Calculated properties

At the r2SCAN+D4 level, a sheet of monoclinic ordered BiSbS₁.₅Te₁.₅ [P2/m] (2L) shows a calculated direct band gap of 0.452 eV.